{"formula": "NiBSe3", "sg": "C2/m", "xc": "r2SCAN+rVV10", "exfoliation energy [meV Å⁻²]": 20.9, "E_exf per atom [meV/atom]": 61, "exfoliation energy from a more stable stacking [meV Å⁻²]": 21.9, "monolayer ionization potential [eV]": 5.42}
{"formula": "monoclinic CrZrSe₄", "sg": "P2/m", "xc": "r2SCAN+rVV10", "exfoliation energy [meV Å⁻²]": 22.3, "E_exf per atom [meV/atom]": 85, "Fermi-level DOS of the isolated layer [per eV per atom]": 0.40, "monolayer WF [eV]": 6.13, "single-layer total magnetization [μB per formula unit]": 2.37}
{"formula": "monoclinic BiSb₇Te₁₂", "sg": "C2/m", "xc": "r2SCAN+rVV10", "exfoliation energy [meV Å⁻²]": 19.9, "E_exf per atom [meV/atom]": 64, "monolayer ionization potential [eV]": 5.15, "monolayer electron affinity [eV]": 4.21}
{"formula": "orthorhombic TaIrSe₄", "sg": "Pmn2₁", "xc": "r2SCAN+rVV10", "exfoliation energy [meV Å⁻²]": 21.9, "E_exf per atom [meV/atom]": 77, "monolayer ionization potential [eV]": 5.32, "monolayer electron affinity [eV]": 4.91}